{"formula": "MoNb2Si2", "sg": "P4/mbm", "xc": "SCAN", "calculated band-gap energy [eV]": 0.00}
{"formula": "AsIn", "case": "Te_In defect, substitution level 1/16", "xc": "WC", "remark": "doubtful: it includes the strain energy of another functional's geometry", "ΔE_sub [eV]": 2.38}
{"formula": "CoO8Cl2", "case": "S substituting for Cl in a sheet, 1 in 6", "xc": "DFT-HSE06", "remark": "doubtful", "valence band maximum below the vacuum level [eV]": 8.82}
{"formula": "ordered In0.875Ga0.125Se0.75S0.25", "sg": "P1", "case": "v_In^0 defect (site 4 of 7), supercell of 32 atoms", "xc": "rVV10", "calculated max. energy gap near EF [eV]": 0.210, "calculated HOMO-LUMO energy gap ΔEHL [eV]": 0.000}
{"formula": "Sc3Rh2", "case": "(0001) film, about 11 Å thick, with Hf for the outermost Sc", "xc": "DFT-HSE06", "calculated band-gap energy [eV]": 0.00}
{"formula": "In5Al2As6Sb", "sg": "Cm", "case": "neutral As-on-Al antisite (next to 4 As), 28-atom cell, from the pure elements", "xc": "DFT (LDA)", "remark": "doubtful: it includes the strain energy of another functional's geometry", "E_form [eV]": 2.06}
{"formula": "Ga2SrYZn2", "sg": "P-3m1", "case": "Ga_Y^0 defect, supercell of 24 atoms", "xc": "OFR2", "electronic DOS in a window of about ±0.4 eV centered on the Fermi energy [states/eV per atom]": 0.438}
{"formula": "(110) Ag2AlPd2 surface", "sg": "I4/mmm", "case": "4.1 Å thin film", "xc": "HSEsol", "remark": "doubtful: it includes the strain energy of another functional's geometry", "surface formation energy [J m-2]": 1.38}
{"formula": "GaIrSc", "sg": "P-62m", "xc": "PET-OMat-S (machine-learned potential)", "isotropic shear modulus μ (Hill approximation) [GPa]": 29.80, "modulus of elasticity (Hill average) [GPa]": 83.04, "C11 [GPa]": 174.2, "C12 [GPa]": 122.8, "C13 [GPa]": 118.4, "C33 [GPa]": 128.8}
{"formula": "(100) As2F2OSr2Ti2 surface", "sg": "I4/mmm", "case": "8.0 Å thin film", "xc": "r²SCAN+SOC", "calculated min. direct gap [eV]": 0.299}
{"formula": "F5Hg2Rb", "sg": "Immm", "case": "v_Rb^0 defect, vs. pure elements, 32 atoms/cell", "xc": "PET-OMat-S (machine-learned potential)", "E_form [eV]": 5.23}
{"formula": "F2Rb6STe", "sg": "Fm-3m", "xc": "DFT-PBEsol", "calculated band-gap energy [eV]": 2.03}
{"formula": "(010) Cu2MgSSe3Si surface", "sg": "Cm", "case": "11.9 Å thin film", "xc": "DFT-HSE06", "average distance from each atom to its closest neighbor [angstrom]": 2.270, "geometric slab thickness excluding atomic radii [angstrom]": 12.04, "minimum interatomic distance [angstrom]": 2.152}
{"formula": "Y2IrNiB2N2", "sg": "P-4m2", "case": "neutral Y interstitial, 32-atom cell", "xc": "r²SCAN+rVV10", "electronic DOS in a window of about ±0.4 eV centered on the Fermi energy [states/eV per atom]": 0.285}
{"formula": "IrRh2Ti3", "sg": "P4/mmm", "xc": "DFT-PBEsol", "formation energy [eV/atom]": -0.78}
{"formula": "ordered Mg0.25Cd0.75Po", "sg": "I-42m", "case": "Ag_Mg defect, substitution level 1/4", "xc": "DFT-PBEsol", "remark": "doubtful: it includes the strain energy of another functional's geometry", "ΔE_sub [eV]": 2.15}
{"formula": "Pt2Rh3Ru2", "sg": "C2/m", "xc": "HSE12s", "average volume per atom [Å^3/atom]": 13.7}
{"formula": "ordered ScSi0.75Ge0.25", "sg": "Cm", "xc": "MACE-MPA-0 (machine-learned potential)", "bulk elastic modulus [GPa]": 92}
{"formula": "BaGeMg", "sg": "Pnma", "xc": "MACE-MPA-0 (machine-learned potential)", "elastic-constant Debye temperature TD [K]": 216.9}
{"formula": "CoIrSi2Sr2", "sg": "P-4m2", "case": "v_Si^0 defect, supercell of 24 atoms", "xc": "DFT-r2SCAN", "average nearest-neighbor outward relaxation at the defect site [angstrom]": -0.037, "largest host-atom relaxation distance [angstrom]": 0.127}
{"formula": "(101) ordered Mg0.2Zn0.8Zr surface", "sg": "P4/mmm", "case": "13.0 Å thin film", "xc": "DFT-r2SCAN", "electronic DOS in a window of about ±0.2 eV centered on the Fermi energy [states/eV per atom]": 0.736}
{"formula": "Mo2Ta2W3", "sg": "C2/m", "case": "Ti_Ta defect, substitution level 1/8", "xc": "DFT (LDA)", "electronic DOS in a window of about ±0.4 eV centered on the Fermi energy [states/eV per atom]": 0.608}
{"formula": "ordered W0.25Mo0.75S1.5Se0.5", "sg": "Imm2", "case": "H_i^0 defect, supercell of 24 atoms", "xc": "rVV10", "remark": "doubtful", "net magnetic moment of the simulation cell (spin only) [μB]": 0.082, "highest spin moment of any atom [μB]": 0.018}
{"formula": "AuCo4Zr", "sg": "F-43m", "case": "Co_Au^0 defect, supercell of 24 atoms", "xc": "AM05", "electronic DOS in a window of about ±0.4 eV centered on the Fermi energy [states/eV per atom]": 1.365, "spin polarization ratio near the Fermi energy [%]": -68.43, "net magnetic moment of the simulation cell (spin only) [μB]": 21.56, "highest spin moment of any atom [μB]": 1.744}
{"formula": "Ge4La2Pd3Zn", "sg": "P-4m2", "case": "v_Pd^0 defect (4-fold site), supercell of 30 atoms", "xc": "DFT-PBEsol", "electronic DOS in a window of about ±0.4 eV centered on the Fermi energy [states/eV per atom]": 0.430}
{"formula": "As2Ga5InP4", "sg": "Pm", "case": "Te_As defect (next to 2 Ga and 2 In), substitution level 1/4", "xc": "DFT-r2SCAN", "cell length a [angstrom]": 6.972, "b-axis length [angstrom]": 3.969, "lattice parameter c [angstrom]": 9.780, "average bond length at the dopant site (4 nearest neighbors) [angstrom]": 2.730, "relative change in volume per atom [%]": 2.933}
{"formula": "Al2Ga5Sb7", "sg": "Cm", "case": "Cd_Ga defect (site 2 of 5), substitution level 1/15", "xc": "DFT-r2SCAN", "cell length a [angstrom]": 7.547, "b-axis length [angstrom]": 4.356, "lattice parameter c [angstrom]": 24.98, "average bond length at the dopant site (4 nearest neighbors) [angstrom]": 2.762, "relative change in volume per atom [%]": 0.724}
{"formula": "GeS2Se4Sn2", "sg": "C2/m", "xc": "PET-OMat-S+D3(BJ) (machine-learned potential)", "isotropic shear modulus μ (Hill approximation) [GPa]": 18.76, "modulus of elasticity (Hill average) [GPa]": 48.15, "Poisson's ratio from the Hill-averaged bulk and shear moduli": 0.283}
{"formula": "ordered Mg0.4Cd0.4Zn0.2S", "sg": "Cm", "xc": "SevenNet-l3i5 (machine-learned potential)", "isotropic shear modulus μ (Hill approximation) [GPa]": 18.48, "modulus of elasticity (Hill average) [GPa]": 49.91, "Poisson's ratio from the Hill-averaged bulk and shear moduli": 0.350, "longitudinal wave velocity of the polycrystalline aggregate [km/s]": 4.783, "shear sound speed (polycrystalline) [km/s]": 2.295, "elastic-constant Debye temperature TD [K]": 267.8}
{"formula": "Au8InSn2", "sg": "C2/m", "xc": "DFT-PBEsol", "average volume per atom [Å^3/atom]": 18.6}
{"formula": "IrIn3", "sg": "Cmcm", "case": "neutral In vacancy (3-fold site), 24-atom cell, In-rich", "xc": "DFT-r2SCAN", "E_form [eV]": 1.45}
{"formula": "(110) Ir2TaZr surface", "sg": "P4/mmm", "case": "4.2 Å thin film", "xc": "optB88-vdW", "E_vac − EF [eV]": 3.74}